r2SCAN gives Al diffusing by the vacancy mechanism in TiSi in #62 (on the Si site, paired with a V_Si, axes b < c < a) (remark: this method missed its lab check) an extrinsic diffusion activation energy (fixed vacancy concentration) of 3.09 eV.